First-principles data

Compound	Space group	Theory	Enthalpy of formation [eV per atom]	measured
MgF2	Fd-3m	r²SCAN+U	-3.61	MgF2 (P42/mnm): formation enthalpy -1113 kJ/mol (298 K)